Simulation summary

Formula; Symmetry; Functional; Modulus of rigidity [GPa]; Modulus of elasticity [GPa]
orthorhombic YAg6Zn6; Immm; DFT-r2SCAN; 30; 82
tetragonal Ti4N5; I4/m; DFT-PBEsol; 174; 423